Formula & Space group & Case & Method & Mobility of electrons in the photodiode [cm²/(V s)] & Mobility of holes in the photodiode [cm²/(V s)] \\
\hline
Ga13 In2 O24 Rh1 & P1, no. 1 & wavelength: 405, thickness: 1000, diameter: 30, bias: 2, gap: own, bands: semilocal & AMSET (on r2SCAN's bands) & 176.6 & 2.5 \\